BaPdBi in P-6m2, neutral bismuth vacancy (V_Bi); r²SCAN; vacancy-induced change in total magnetic moment 0.00 μ_B
CdZn7O8 in Cm, neutral O vacancy; r²SCAN; vacancy-induced change in total magnetic moment 0.00 μ_B
Tl2Cu2GeTe4 in Fmm2, neutral Cu vacancy; r²SCAN; vacancy-induced change in total magnetic moment 0.00 μ_B
distorted infinite-layer CaFeO2, neutral iron vacancy (V_Fe); r²SCAN+U; vacancy-induced change in total magnetic moment 2 μ_B